Calculated properties

| crystal | theory | remark | Allen–Feldman thermal conductivity κ_AF at 300 K [W/(m·K)] | thermal diffusivity D at T = 300 K [mm²/s] |
|---|---|---|---|---|
| Ge20Te30Se25S25 glass | r²SCAN+rVV10 | a learned potential made the glass; this method failed its lab check; its conductivities tend to be low | 0.131 | 0.108 |
| 52.7Ta2O5·47.3ZrO2 glass | r²SCAN+rVV10 | a learned potential made the glass; this method failed its lab check; its conductivities tend to be low | 0.751 | 0.329 |
| Sb18Te31Se51 glass | r²SCAN+rVV10 | a learned potential made the glass; this method failed its lab check; its conductivities tend to be low | 0.154 | 0.123 |
| B35C65 glass (2.583 g/cc) | r²SCAN+rVV10 | a learned potential made the glass; this method failed its lab check; its conductivities tend to be low | 1.95 | 0.861 |
| amorphous Ga65Al29Sn6 oxide | r²SCAN+rVV10 | a learned potential made the glass; this method failed its lab check; its conductivities tend to be low | 0.971 | 0.375 |
| Si25Te40Se35 glass | r²SCAN+rVV10 | a learned potential made the glass; this method failed its lab check; its conductivities tend to be low | 0.117 | 0.105 |
| Hf0.53Zr0.26Al0.13Ba0.08O1.172N0.456 glass | r²SCAN+rVV10 | a learned potential made the glass; this method failed its lab check; its conductivities tend to be low | 0.762 | 0.327 |
| C85H15 glass (2.180 g/cc) | r²SCAN+rVV10 | a learned potential made the glass; this method failed its lab check; its conductivities tend to be low | 1.56 | 0.892 |
| 55Ta2O5·45Al2O3 glass | r²SCAN+rVV10 | a learned potential made the glass; this method failed its lab check; its conductivities tend to be low | 0.751 | 0.329 |
| 60.2ZrO2·16.9Al2O3·19.3HfO2·3.6Nb2O5 glass | r²SCAN+rVV10 | a learned potential made the glass; this method failed its lab check; its conductivities tend to be low | 1.03 | 0.404 |
| amorphous Ge30As25Se45 | r²SCAN+rVV10 | a learned potential made the glass; this method failed its lab check; its conductivities tend to be low | 0.168 | 0.118 |
| Sn6Ge28Te45Se21 glass | r²SCAN+rVV10 | a learned potential made the glass; this method failed its lab check; its conductivities tend to be low | 0.139 | 0.112 |
| 80.2HfO2·10.8Al2O3·9La2O3 glass | r²SCAN+rVV10 | a learned potential made the glass; this method failed its lab check; its conductivities tend to be low | 0.806 | 0.330 |
| As45Se55 glass | r²SCAN+rVV10 | a learned potential made the glass; this method failed its lab check; its conductivities tend to be low | 0.154 | 0.113 |
| amorphous Si94Ca6 oxide | r²SCAN+rVV10 | a learned potential made the glass; this method failed its lab check; its conductivities tend to be low | 0.932 | 0.541 |
| Hf0.67Zr0.33O1.607N0.262 glass | r²SCAN+rVV10 | a learned potential made the glass; this method failed its lab check; its conductivities tend to be low | 0.867 | 0.344 |
| amorphous Al56Si44 oxynitride with 29% N | r²SCAN+rVV10 | a learned potential made the glass; this method failed its lab check; its conductivities tend to be low | 1.27 | 0.573 |
| Si0.72Ba0.19Mg0.09O0.545N0.784 glass | r²SCAN+rVV10 | a learned potential made the glass; this method failed its lab check; its conductivities tend to be low | 0.772 | 0.418 |
| amorphous Ge21Sb10Se60Te9 | r²SCAN+rVV10 | a learned potential made the glass; this method failed its lab check; its conductivities tend to be low | 0.134 | 0.107 |
| amorphous As50Sb10Sn10Te30 | r²SCAN+rVV10 | a learned potential made the glass; this method failed its lab check; its conductivities tend to be low | 0.155 | 0.116 |
| 75SiO2·19Al2O3·6CaO glass | r²SCAN+rVV10 | a learned potential made the glass; this method failed its lab check; its conductivities tend to be low | 0.902 | 0.505 |
| As35Te65 glass | r²SCAN+rVV10 | a learned potential made the glass; this method failed its lab check; its conductivities tend to be low | 0.135 | 0.111 |
| 62.7Al2O3·30.5SiO2·6.8Y2O3 glass | r²SCAN+rVV10 | a learned potential made the glass; this method failed its lab check; its conductivities tend to be low | 1.23 | 0.531 |
| Si78N6H16 glass (2.285 g/cc) | r²SCAN+rVV10 | a learned potential made the glass; this method failed its lab check; its conductivities tend to be low | 0.659 | 0.373 |
| Si75C5H20 glass (2.280 g/cc) | r²SCAN+rVV10 | a learned potential made the glass; the alloy has partly unmixed; this method failed its lab check; its conductivities tend to be low | 0.631 | 0.351 |
| amorphous As25Ge24Te51 | r²SCAN+rVV10 | a learned potential made the glass; this method failed its lab check; its conductivities tend to be low | 0.137 | 0.109 |
| amorphous Hf78Zr22 oxide | r²SCAN+rVV10 | a learned potential made the glass; this method failed its lab check; its conductivities tend to be low | 0.876 | 0.343 |
| 50Ta2O5·30Bi2O3·12Al2O3·8Nb2O5 glass | r²SCAN+rVV10 | a learned potential made the glass; this method failed its lab check; its conductivities tend to be low | 0.606 | 0.282 |
| 80Al2O3·20La2O3 glass | r²SCAN+rVV10 | a learned potential made the glass; this method failed its lab check; its conductivities tend to be low | 1.03 | 0.452 |
| 42.1Ta2O5·16.7La2O3·28.6SiO2·12.7TiO2 glass | r²SCAN+rVV10 | a learned potential made the glass; this method failed its lab check; its conductivities tend to be low | 0.633 | 0.298 |
| amorphous Ga28Sb27Te39Se6 | r²SCAN+rVV10 | a learned potential made the glass; this method failed its lab check; its conductivities tend to be low | 0.150 | 0.119 |
| Ge38Te22Se40 glass | r²SCAN+rVV10 | a learned potential made the glass; this method failed its lab check; its conductivities tend to be low | 0.149 | 0.116 |